ferroelectric lithium metatantalate (R3c, no. 161), Co-on-Ta substitution
functional: HSE06 hybrid DFT
shortest Co–O bond length, q = +4: 1.70 Å
cobalt displacement from the lattice site in the +4 charge state: 0.66 Å
shortest Co–O bond length, q = +3: 1.73 Å
cobalt displacement from the lattice site in the +3 charge state: 0.54 Å
shortest Co–O bond length, q = -1: 1.84 Å
cobalt displacement from the lattice site in the -1 charge state: 0.04 Å

Zn2SnO4 (P4122), Co on Zn's site, on the 4a site with 6 O neighbours at a mean 2.13 Å
functional: DD-RSH-CAM
remark: this charge state isn't settled
shortest Co–O bond length, q = +2: 1.93 Å
cobalt displacement from the lattice site in the +2 charge state: 0.15 Å
shortest Co–O bond length, q = +1: 1.97 Å
cobalt displacement from the lattice site in the +1 charge state: 0.06 Å
shortest Co–O bond length, q = 0: 2.08 Å
cobalt displacement from the lattice site in the 0 charge state: 0.05 Å